When O on N's site next to a vacancy of Al in wurtzite AlN in P63mc (charge +1, spin 3/2, about Cs symmetry, nucleus: N with 4 Al at 1.89 Å, 2.87 Å from the atom with the most spin, mean of 2 alike) is calculated with DFT-HSE06 (remark: a state with opposed spins is lower; the ground state is unsure), the isotropic part of the nitrogen-14 hyperfine tensor is 1.33 MHz, the b(¹⁴N) in A∥ = a + 2b is 0.86 MHz, the CQ(¹⁴N) is 0.16 MHz, the EFG asymmetry (Vxx − Vyy)/Vzz is 0.50, the net spin within the atom's Voronoi cell is 0.044 electrons and the integrated s spin density inside the atomic PAW sphere is 0.002 electrons.

We ran r2SCAN+rVV10 on a top Sn atom (originally bonded to 6 F) carrying 1 PMe3 on SnF4(001) facet (1.65 nm² surface cell) (remark: a state may be metastable) and found that its Bader partial charge on the tin atom is 2.47 e, its total Bader charge of the ligands is 0.68 e, its displacement of the Sn atom toward the vacuum is 0.21 Å, its smallest bond length linking the tin atom to the surface is 2.11 Å and its number of bonds anchoring the tin atom to the surface that remain is 5.

When the initial uptake of bis(cyclopentadienyl)ruthenium after the inhibitor acetic acid (100 Pa; a full layer wherever it stays) on adsorbate-free Cu(111) against model SiOCH (methylated a-SiO2, 2.8 Si-bound CH3 and 1.4 OH per square nanometre) (p_precursor = 10 Pa) is calculated with transition-state theory on rev-vdW-DF2//r2SCAN+rVV10 (no better than guessing on published processes) (remark: this method missed its lab check on sticking probabilities; first steps on ideal surfaces, not a film's selectivity; one patch of a glass that a learned potential made; the slab may have a lower form; this approach missed its lab check on selectivity; uptake on Cu(111) may be too low), the base-10 logarithm of the uptake rate on Cu(111) relative to SiOCH at 350 °C is 13.3.

We ran DFT-r2SCAN on off-center H on Si's site in ZrSi2 in Cmcm (the 4c Si site whose nearest neighbor is Si at 2.60 Å) and found that its Ω_rel (supercell size: 216 sites) is -0.8 Å^3, its distance from the point-defect atom to the closest zirconium atom is 2.03 Å, its H defect-atom offset from the site center, Δr is 1.23 Å and its QTAIM charge of the H defect atom is -0.48 e.

When one HF molecule in phosphosilicate glass with one P to eight Si (modelled as Si32P4O74) (at one cell's bottleneck, in a ring of 7 Si and 7 O atoms, centred 2.52 Å from the nearest atom of the undisturbed glass, closest contact H to O 1.80 Å) is calculated with PBE0-D3(BJ) on r2SCAN+rVV10 geometries (remark: not checked against measurements; the glass is a bond-switching model), the activation energy of permeability (peak of the lowest-barrier path across the glass, gas-phase reference) is -0.15 eV and the migration barrier from the lowest-energy site to the highest saddle point on the most favorable path through the glass is 0.53 eV.

We ran LAK on r2SCAN geometries on an O atom (bonded to 3 In; 2.67 Å from the defect) at an O vacancy (charge 0; the missing O was bonded to 2 In and 2 Zn; nearest metals In at 1.7 Å, Zn at 1.8 Å, In at 2.4 Å, Ga at 3.0 Å and Zn at 3.5 Å) in InGaZnO4 in the amorphous state (remark: such values missed their lab check; a learned potential made the glass; includes a lasting rearrangement of the glass) and found that its ¹⁷O QCC (C_Q) is 3.51 MHz.

When an O atom (bonded to 1 In and 3 Zn; 3.49 Å from the defect) at interstitial H (charge +1; as a hydroxyl; nearest metals Zn at 2.5 Å, In at 2.6 Å, In at 2.6 Å, Zn at 2.6 Å and Zn at 2.9 Å) in amorphous In-Zn oxide (In:Zn = 1:1) is calculated with HSE06 on r2SCAN geometries (remark: such values missed their lab check; a learned potential made the glass; includes a lasting rearrangement of the glass), the ¹⁷O QCC (C_Q) is 3.53 MHz.

When a surface Rh atom (bonded to 9 Rh, and to Al of the adsorbate; level with the adsorbate-free surface's top heavy atom) beside intact adsorbed AlMeCl2 on pristine Rh(111) (coverage 1.01 × 10¹⁴ cm⁻²) is calculated with PBEsol ΔSCF on r2SCAN+rVV10 geometries (remark: its lab check passed, but had no case like this), the Rh 3d5/2 BE (vs. EF, one-point calibration to experiment) is 306.79 eV and the binding energy offset of the rhodium 3d5/2 photoemission peak from the substrate's own peak is -0.43 eV.

When 2H-MoS2 (monolayer, free-standing), defect: CN_S is calculated with DFT-HSE06 (remark: such values missed their lab check), the (+/0) CTL above the VBM is 0.89 eV, the (+/0) CTL below the CBM is 1.33 eV, the absolute (+1/0) transition level (vacuum level = 0) is -5.49 eV, the (0/-) CTL above the VBM is 1.82 eV, the (0/-) CTL below the CBM is 0.40 eV and the absolute (0/-1) transition level (vacuum level = 0) is -4.55 eV.

When the reaction C5H7O2* + H2O → Hacac + OH* at a full inhibitor layer of acetylacetone (enol) (bound by Hacac + OH* → C5H7O2* + H2O; 2.8 per nm²) on native cobalt oxide, modelled as wurtzite CoO(0001) with 5.7 bridging OH/nm² (1.40 nm² surface unit cell, gas-phase pressure of 10 Pa) is calculated with transition-state theory on optB88-vdW//r2SCAN+rVV10 (remark: r2SCAN+rVV10 missed its lab check on layers' densities and losses; a higher saddle may lie on the way; a lower path may exist; includes a rearrangement of the surface; the saddle may be that of another motion; this method nearly closes the oxide's gap), the log10(r_net / s⁻¹) per site at 150 °C, competing reactions neglected is -6.7, the log10(r_net / s⁻¹) per site at 250 °C, competing reactions neglected is -4.5, the log10(r_net / s⁻¹) per site at 350 °C, competing reactions neglected is -3.5 and the log10(r_net / s⁻¹) per site at 450 °C, competing reactions neglected is -2.8.

When oxygen vacancy in 2:1:1 amorphous In-Ga-Zn oxide (In:Ga:Zn cation ratio) (171-atom model no. 1) is calculated with HSE06 (relaxed in HSE06) + transition-state theory with r2SCAN prefactors (remark: a learned potential made the glass; not checked against measurements; corrected for the glass's own relaxation), the Ea(D) of the defect (q = +2, 100–400 °C) is 1.43 eV and the log D0 (base 10, D0 in cm²/s) from the Arrhenius relation D = D0 exp(-Ea/kT), q = +2, 100 to 400 °C is -0.5.

When the gas-phase ligand exchange RhCp(CO)2 + AlH3 → RhH(CO)2 + AlH2Cp is calculated with ωB97M-V//ωB97X-D3(BJ) (remark: not checked against measurements; the saddle lies below the separated products; part of the path wasn't followed, so the barrier may be higher), the activation enthalpy at 298 K relative to the separated reactants on the singlet surface is -0.4 kJ/mol.

When a single F atom inserted into amorphous TiN (ensemble average over cells, no zero-point contribution) is calculated with PBEsol on rescaled r2SCAN geometries (remark: not checked against measurements; a cell of the glass isn't fully settled; a most stable site has a host atom moved to another place, and a lower one may have been missed; a learned potential made the glass), the absorption energy per atom at the most stable site relative to F2 gas is -4.14 eV.

When Sn-substituted anatase TiO2 (2 Sn on Ti sites per 8 formula units) (single quasirandom configuration, fully relaxed at zero pressure) is calculated with DFT-PBEsol (remark: the same calculation in r2SCAN+rVV10 missed its lab check; these methods wrongly put other TiO2 phases below rutile), the E − E_rutile is -16.0 meV per formula unit.

We ran harmonic transition-state theory on optB88-vdW//rev-vdW-DF2 on the decomposition of surface-bound CHCHCHCCH to surface-bound CHCCH and C2H2 on silicon-terminated TaSi2(10-12) (remark: the same calculation in rev-vdW-DF2 missed its lab check on barriers) and found that its base-10 logarithm of the forward reaction rate constant in s⁻¹ at 200 °C is 2.2, its base-10 logarithm of the forward reaction rate constant in s⁻¹ at 300 °C is 4.0 and its base-10 logarithm of the forward reaction rate constant in s⁻¹ at 400 °C is 5.2.

When a surface Mo atom (bonded to 10 Mo, and to S of the adsorbate; level with the adsorbate-free surface's top heavy atom; one of 3 alike) beside reacted HexSH (split into C6H13S (on Mo) and H (on Mo)) on bare Mo(110) (coverage 0.89 per nm²) is calculated with PBEsol ΔSCF on r2SCAN+rVV10 geometries (remark: its lab check passed, but had no case like this; other products may be lower), the Mo 3d5/2 BE (vs. EF, one-point calibration to experiment) is 227.70 eV and the binding energy offset of the molybdenum 3d5/2 photoemission peak from the substrate's own peak is -0.19 eV.